Task: estimate the PBEsol result for Rb₂PdBr₄ (space group P4/mmm) (on the lattice of K2PdBr4).
Answer: theoretical smallest direct gap 1.179 eV

Task: estimate the PBEsol result for Sc₂In₃AlN₆ (space group Pmm2) (at 2 GPa).
Answer: theoretical energy gap 0.98 eV

Q: What does PBEsol give for Cu₂In₂S₃Se (space group C2)?
A: The average In-site bond length (4 nearest neighbors) is 2.517 Å.

Q: What does r2SCAN give for In₂GaAlN₄ (space group Ama2)?
A: The energy difference ΔE with respect to the I4̄ ordered configuration is 31.13 meV per atom.

Task: estimate the PBE result for TiAlAs (space group Fdd2) (+2.4% biaxial strain in the (001) plane).
Answer: density of electronic states g(E) within roughly 0.2 eV on either side of the Fermi level 0.378 states/eV per atom, strain energy 15.76 meV per atom and ⟨σ∥⟩ (tension positive) 6.649 GPa

Q: What does RPBE give for a freestanding sheet of Re₂S₂SeTe?
A: The density of electronic states g(E) within roughly 0.2 eV on either side of the Fermi level is 0.245 states/eV per atom.

Q: What does GW (G₀W₀@PBE) give for rock-salt RbI (space group Fm3̄m)?
A: The theoretical energy gap is 6.08 eV.
When it is measured, the band gap is 6.3 eV (NaCl structure).

Q: What does PET-OMat-S+D3(BJ) (machine-learned potential) give for CuBr-IV (+2.25% biaxial strain in the (001) plane, other dimensions held)?
A: The strain energy is 4.962 meV per atom and the ⟨σ∥⟩ (tension positive) is 1.603 GPa.

Q: What does PBE+D3(BJ) give for hexagonal close-packed Zn?
A: The density of electronic states g(E) within roughly 0.2 eV on either side of the Fermi level is 0.182 states/eV per atom and the Fermi-surface average of vF is 14.36 10⁵ m/s.

Q: What does PBE give for HfZrNbN3 (space group Imm2) (+1% uniaxial strain along [100])?
A: The V/N is 11.6 Å3/atom.

Task: estimate the PBEsol result for SnGe₃S₄ (space group Pm) (+1% uniaxial strain along [100], other dimensions held).
Answer: average nearest-neighbor distance 2.553 Å, minimum first-shell distance around Ge 2.502 Å and distance from Ge to its farthest first-shell neighbor 3.025 Å

Q: What does PBEsol give for YbH2 (space group Pnma) (+2% uniaxial strain along [100]) (remark: doubtful)?
A: The axial stress under uniaxial loading (tensile positive) is 1.455 GPa.